Simulation summary

compound	symmetry	system	method	remark	result	measured
hcp Ta	P63/mmc	-	DFT (PBE)	-	electronic DOS in a window of about ±0.2 eV centered on the Fermi energy 1.306 states/eV per atom; structural energy difference ΔE relative to the bcc phase 275.3 meV per atom	-
Co3Al5	#6	-	DFT (PBE)	-	electronic DOS in a window of about ±0.2 eV centered on the Fermi energy 0.638 states/eV per atom	-
LiAsCr4O8	#119	under biaxial strain of -0.5% in the (001) plane	DFT (PBEsol)	-	atomic volume 10 A^3/atom	-
wurtzite GaAs	#186	under biaxial strain of +1.5% in the (0001) plane	RPBE	-	min. optical phonon freq. at Γ (imag. as negative) 53.82 cm-1	-
PbSc2ZrO6	#14	in the CaSc2ZrO6 lattice	DFT (PBEsol)	-	nearest-neighbor distance averaged over all atoms 2.041 Å; mean bond length between the Pb site and its 4 nearest neighbours 2.318 Å	-
Ta3Cu	Pm-3m	-	DFT (LDA)	-	electronic DOS in a window of about ±0.2 eV centered on the Fermi energy 1.155 states/eV per atom; average electron speed at the Fermi level 3.733 10⁵ m/s	-
NbMo2CrN4	P-3m1	-	LAK	-	electronic DOS in a window of about ±0.2 eV centered on the Fermi energy 0.443 states/eV per atom	-
CoSi	#62	-	AM05	-	electronic DOS in a window of about ±0.4 eV centered on the Fermi energy 0.581 states/eV per atom; maximum local spin moment 0.001 μB	-
ReAsF	#187	at p = 1 GPa	PBE+D3(BJ)	-	atomic volume 14 A^3/atom	-
CoFe	Cmmm	-	DFT (PBEsol)	-	unit-cell edge length a 2.777 Å; unit cell dimension b 3.980 Å; c-axis lattice parameter 3.938 Å; crystal density 8.755 g/cm^3; nearest-neighbor distance averaged over all atoms 2.410 Å; minimum first-shell coordination distance d_min of Fe 2.410 Å	CoFe (phase not stated): density = 8031 kg/m³
ordered Sb2S1.5Se1.5	-	free-standing 2D crystal, ε_biax = -1% in plane	DFT (LDA)	doubtful	ionization potential 5.5 eV	-
beta-Sn	I41/amd	-	DFT (LDA)	-	electronic DOS in a window of about ±0.2 eV centered on the Fermi energy 0.471 states/eV per atom; average electron speed at the Fermi level 12.84 10⁵ m/s	-